With r²SCAN, we obtain for an O atom (neighbours Zn at 1.98 Å (which has 4 O), In at 2.17 Å (5 O), In at 2.19 Å (5 O), In at 2.47 Å (6 O); 2.48 Å from the defect) at interstitial H (charge 0; as H on metal; nearest metals Zn at 1.7 Å, In at 2.2 Å, In at 2.8 Å, In at 3.0 Å and Ga at 3.2 Å) in amorphous oxide with a metal composition of In:Ga:Zn = 10:1:1 (remark: a learned potential made the glass; the structure isn't a minimum in HSE06; this form is never the stable one in HSE06) a s-like net spin within the atom's PAW radius of 0.004 electrons and a p-electron spin moment of the atom within its PAW sphere of 0.100 electrons.
Calculations on the reaction Si-H* + BuPO3H2 → Si-O2P(OH)Bu* + H2 (BuPO3H2 = butylphosphonic acid) on H-passivated Si(100)-2×1 with each dimer atom bonded to one H (10 Pa gas pressure, 1.18 nm² cell) with transition-state theory on HSE06-D3(BJ)//r2SCAN+rVV10 (remark: not checked against measurements) yield a log10[k_des(product) (s⁻¹)] at 250 °C of 12.4.
With PBEsol + non-self-consistent spin-orbit coupling on rescaled r2SCAN geometries, we obtain for a suspended (110)-oriented film, 2.32 nm in thickness, of RhAl in Pm-3m (11 ML, T = 300 K, I ∥ [001]) (remark: not checked against measurements) a ballistic conductance per unit width of 15.2 G₀/nm, a specific ballistic conductance G_b/A of 0.510 ×10¹⁵ S/m², a bulk-normalized ballistic conductance per area of 1.07 and a conductivity ratio σ/σ_bulk assuming equal, constant relaxation times of 0.887.
With LDA, we obtain for a bilayer of α-In2Se3-type Ga2S3 (fourfold side up) on α-In2Se3-type Ga2S3 (fourfold side down) in AbBcA BcAaB stacking (site order: bottom to top, uppercase = anion) (remark: not checked against measurements) a van der Waals gap (distance between facing atomic planes) of 2.911 Å, an ω_shear (rigid layers) of 18.4 cm^-1 and an interlayer breathing frequency ω_LB in the rigid-layer model of 27.7 cm^-1.
With r2SCAN+rVV10, we obtain for polar orthorhombic (Pca21) HfO2 with Al on 6.25% of the cation sites and compensating vacancies on 1.56% of the O sites ((111) film at 0% biaxial strain, one quasi-random Hf30Al2O63 cell) (remark: not checked against measurements) a lattice parameter a of 5.227 Å, a cell length b of 4.998 Å and a lattice parameter c of 5.023 Å.
Calculations on the gas-phase ion-pair formation e⁻ + SiFI2 → SiI2⁺ + F⁻ + e⁻ with r2SCAN-D4//ωB97X-D3(BJ) (remark: not checked against measurements) yield a thermochemical threshold at 0 K of 10.08 eV.
With LAK on r2SCAN geometries, we obtain for an O atom (bonded to 1 In, 1 Ga and 1 Zn at 1.86 to 2.21 Å) in InGaZnO4 in the amorphous phase (sample 4, generated by quenching, no defect introduced) (remark: such values missed their lab check; a learned potential made the glass) a C_Q(¹⁷O) of -2.90 MHz.
With HSE06 ΔSCF on r2SCAN geometries, we obtain for Pd_Al in sapphire (Al2O3) (charge +1, atom: O with 3 Al at 1.86 to 1.98 Å and 1 Pd at 1.98 Å, 2.0 Å from the defect) (remark: such values missed their lab check) an O 1s BE shift vs. pristine crystal of 0.54 eV.
With optB88-vdW//r2SCAN+rVV10, we obtain for tetraisopropoxohafnium adsorbed on a full inhibitor layer of acetylacetone (enol) (bound by Hacac → C5H7O2* + ½ H2; 2.7 per nm²) on bare Cu(111) (1.48 nm² cell) (remark: not checked against measurements; the inhibitors move aside, over an unknown barrier) a molecular adsorption energy (negative if bound) of -1.25 eV.
Calculations on AlN in P6_3mc (WZ, (0001)[2-1-10] shear loading, other σ_ij = 0) with r²SCAN yield an energy increase ΔE relative to the unsheared crystal at 1.4% shear strain of 0.8 meV per atom, an energy increase ΔE relative to the unsheared crystal at 3.5% shear strain of 4.9 meV per atom, an energy increase ΔE relative to the unsheared crystal at 7% shear strain of 19.4 meV per atom, an energy increase ΔE relative to the unsheared crystal at 10.5% shear strain of 42.9 meV per atom, an energy increase ΔE relative to the unsheared crystal at 14% shear strain of 74.4 meV per atom and an energy increase ΔE relative to the unsheared crystal at 17.5% shear strain of 112.6 meV per atom.
Calculations on an In atom (bonded to 6 O; 3.86 Å from the defect) at interstitial H (charge -1; as a hydroxyl; nearest metals Zn at 2.3 Å, Zn at 2.3 Å, Zn at 2.4 Å, Zn at 2.5 Å and Zn at 2.7 Å) in amorphous In-Zn oxide (In:Zn = 1:3) with LAK on r2SCAN geometries (remark: such values missed their lab check, which had only other elements; a learned potential made the glass; it may ionize in a larger cell; metals trap two of the electrons, and in HSE06 such forms are almost never as stable as charge +1; includes a lasting rearrangement of the glass) yield a ¹¹⁵In NMR quadrupolar coupling parameter C_Q of 60 MHz.
Calculations on the Ta_Co defect 3.0 Å beneath the Co/Si-terminated (100) surface of CoSi with BEEF-vdW on rescaled rev-vdW-DF2 geometries (remark: the same calculation in rev-vdW-DF2 missed its lab check on pure metals; the clean slab may be magnetic) yield a Ta-for-Co substitutional energy E_subst (reference states: pure solid Ta, pure ferromagnetic solid Co) of 2.06 eV.